Computed values

Calculations on Pb incorporated on the Si sublattice (PbSi) in K2NiF4-type Ca$_2$SiO$_4$ (1 out of 5) with r2SCAN yield an energy of substitution of 8.49 eV.
With HSE06, we obtain for Sn incorporated on the In sublattice (SnIn) (site 1 of 5) in ordered In$_{2.5}$Al$_{0.5}$N$_2$As (P3m1) (1 out of 15) (remark: doubtful: it includes the strain energy of another functional's geometry) an energy of substitution of 0.46 eV.
With PBEsol, we obtain for Sc incorporated on the Nb sublattice (ScNb) (site 3 of 3) in Nb$_7$Au (P4/mmm) (1 out of 28) an energy of substitution of 0.04 eV.
With HSE06, we obtain for Hg substituting for Ga in Li8Rh4AlGa3 (P-43m) (1 in 6) (remark: doubtful: it includes the strain energy of another functional's geometry) an energy of substitution of 0.98 eV.
Calculations on Se substituting for O (site 1 of 2) in MgY2HfO6 (R3) (1 in 24) with r2SCAN+D3(BJ) yield an energy of substitution of 5.52 eV.
With HSE06, we obtain for Mn incorporated on the Cr sublattice (MnCr) in Y$_2$CrFe (R3m) (1 out of 7) an energy of substitution of 0.23 eV.
With PET-OMat-S (machine-learned potential), we obtain for Nb incorporated on the Al sublattice (NbAl) in L21 TaCo$_2$Al (1 out of 8) an energy of substitution of 2.44 eV.
Calculations on Ir incorporated on the Pt sublattice (IrPt) (11-fold site) in Pt$_2$Si (P31m) (1 out of 18) with SCAN+rVV10 yield an energy of substitution of 0.88 eV.
Calculations on S incorporated on the O sublattice (SO) (site 4 of 5) in ScAlTiO$_5$ (Cmc2$_1$) (1 out of 30) with LDA (remark: doubtful: it includes the strain energy of another functional's geometry) yield an energy of substitution of 4.05 eV.
Calculations on B incorporated on the N sublattice (BN) in WC-type WN (1 out of 18) with HSE06 (remark: doubtful: the cells may differ in a second way, such as a distortion that only some of them made, so their differences needn't come from the stated change) yield an energy of substitution of -2.02 eV.
With SevenNet-l3i5 (machine-learned potential), we obtain for Sn incorporated on the Ga sublattice (SnGa) (site 2 of 3) in Y$_2$RuNi$_3$Ga$_4$ (P-4m2) (1 out of 16) an energy of substitution of 0.40 eV.
With WC, we obtain for Al incorporated on the Ga sublattice (AlGa) (10-fold site) in Mg$_6$Ga$_5$N (R-3c) (1 out of 10) (remark: doubtful: it includes the strain energy of another functional's geometry) an energy of substitution of 0.40 eV.
Calculations on Ge incorporated on the Al sublattice (GeAl) in In$_2$AlPSb$_2$ (I-4m2) (1 out of 5) with PBEsol (remark: doubtful) yield an energy of substitution of 0.86 eV.
Calculations on Ga incorporated on the In sublattice (GaIn) in NbIn (I4/mmm) (1 out of 12) with r2SCAN+SOC (remark: doubtful: it includes the strain energy of another functional's geometry) yield an energy of substitution of -0.10 eV.
Calculations on Ga substituting for Zn (next to 6 Ag and 4 Zn) in SrAg7Zn5 (C2) (1 in 10) with PBEsol yield an energy of substitution of -0.10 eV.
Calculations on Br substituting for Te (5-fold site) in Sc3Te4 (Cmmm) (1 in 16) with PBEsol yield an energy of substitution of -0.04 eV.
Calculations on Ag substituting for Au (12-fold site) in MgAu5Bi (P4/mmm) (1 in 20) with r2SCAN+SOC (remark: doubtful: it includes the strain energy of another functional's geometry) yield an energy of substitution of 0.17 eV.
Calculations on S incorporated on the Se sublattice (SSe) in Nb$_5$Se$_4$ (I4/m) (1 out of 12) with HSE06 yield an energy of substitution of -0.40 eV.
Calculations on Pb incorporated on the In sublattice (PbIn) (site 1 of 2) in In$_2$GaAl$_3$P$_6$ (P3m1) (1 out of 6) with LDA (remark: doubtful: it includes the strain energy of another functional's geometry) yield an energy of substitution of 1.60 eV.
Calculations on P incorporated on the O sublattice (PO) (2-fold site) in PdHgRh$_2$O$_6$ (Cmmm) (1 out of 18) with r2SCAN+D3(BJ) yield an energy of substitution of 1.90 eV.
With PBEsol, we obtain for Al incorporated on the Ge sublattice (AlGe) (9-fold site) in Ca$_5$Ge$_3$ (I4/mcm) (1 out of 12) an energy of substitution of 1.49 eV.
Calculations on Be substituting for Ge (6-fold site) in γ-Ge3N4 (Fd-3m) (1 in 12) with r2SCAN+rVV10 (remark: doubtful: it includes the strain energy of another functional's geometry) yield an energy of substitution of 1.06 eV.
Calculations on S incorporated on the O sublattice (SO) in antiperovskite Ba$_3$SnO (1 out of 8) with PBEsol yield an energy of substitution of 2.27 eV.
Calculations on Br incorporated on the Pb sublattice (BrPb) (site 2 of 2) in Pb$_3$O$_4$ (Pbam) (1 out of 12) with N12 (remark: doubtful: it includes the strain energy of another functional's geometry) yield an energy of substitution of 3.36 eV.